First-principles data

We ran HSE06 on r2SCAN geometries on a Ga atom (bonded to 4 O; to 5 O without the defect; 3.63 Å from the defect) at interstitial H (charge +1; as a hydroxyl; nearest metals Ga at 2.2 Å, Ga at 2.4 Å, Ga at 2.5 Å, In at 2.9 Å and Ga at 3.3 Å) in amorphous indium-gallium oxide (1:2 In:Ga) (remark: such values missed their lab check; a learned potential made the glass) and found that its ⁷¹Ga quadrupole coupling constant (C_Q) is 25.8 MHz.